Calculated properties

Formula	Space group	System	Theory	Remark	Result
MgSiO3	C2/m	neutral Si vacancy, 30-atom cell	GGA-PBE	doubtful: the moment doesn't fit the electron count, so bands are partly filled on this k-mesh	net magnetic moment of the simulation cell (spin only) 2.346 μB; largest on-site spin moment 0.864 μB
WMoO6	P4mm	neutral W vacancy, 32-atom cell	r²SCAN	doubtful	net magnetic moment of the simulation cell (spin only) 4 μB
rutile (TiO2)	-	F replacing O, sublattice concentration 1/16	WC	doubtful	net magnetic moment of the simulation cell (spin only) 0.275 μB; largest on-site spin moment 0.047 μB
zincblende BAs	-	neutral As self-interstitial, 54-site supercell	DFT-LDA	doubtful	net magnetic moment of the simulation cell (spin only) 0.006 μB; largest on-site spin moment 0.001 μB
Th2N2BrCl	P21/m, No. 11	Te replacing Br, sublattice concentration 1/4	r²SCAN	-	net magnetic moment of the simulation cell (spin only) 1 μB; largest on-site spin moment 0.411 μB
ordered InP0.6As0.4	Cm, No. 8	neutral vacancy on the P sublattice (site 2 of 3), 30-site supercell	GGA-PBEsol	doubtful	net magnetic moment of the simulation cell (spin only) 0.290 μB; largest on-site spin moment 0.015 μB
Si2N2O	Cmc21, No. 36	Sb replacing Si, sublattice concentration 1/12	LAK	-	net magnetic moment of the simulation cell (spin only) 1 μB; largest on-site spin moment 0.225 μB
YScTa2O8	P2, No. 3	W replacing Ta (site 1 of 2), sublattice concentration 1/4	TPSS	-	net magnetic moment of the simulation cell (spin only) 1 μB; largest on-site spin moment 0.744 μB
rocksalt ScN	-	C replacing N, sublattice concentration 1/16	DFT-LDA	doubtful: the moment doesn't fit the electron count, so bands are partly filled on this k-mesh	net magnetic moment of the simulation cell (spin only) 0.778 μB; largest on-site spin moment 0.174 μB
double perovskite Ba2CoWO6	-	Mg replacing Co, sublattice concentration 1/4	GGA-PBEsol	-	net magnetic moment of the simulation cell (spin only) 9.002 μB; largest on-site spin moment 2.592 μB
alpha-NaS	P-62m	Cl substituting for S (site 2 of 2), 16.7% Cl	r²SCAN	doubtful	net magnetic moment of the simulation cell (spin only) 0.200 μB; largest on-site spin moment 0.099 μB
HfZrSi2O8	I-4, No. 82	B replacing Si (site 1 of 2), sublattice concentration 1/4	GGA-PBE	-	net magnetic moment of the simulation cell (spin only) 1 μB; largest on-site spin moment 0.158 μB